| compound | space group | theory | energy relative to the P4/nmm order [meV/atom] |
|---|---|---|---|
| Nb₂CN | I4/mmm | PET-OMAD-S (machine-learned potential) | -5.637 |